Computed values

formula & symmetry & functional & result \\
\hline
half-Heusler NbRuSb & - & DFT-HSE06 & computed minimum vertical gap between the valence and conduction bands 2.32 eV; computed E$_g$ (with SOC) 1.00 eV \\
MoFeP & #62 & DFT-r2SCAN & shear modulus G 154 GPa; modulus of elasticity in tension 391 GPa \\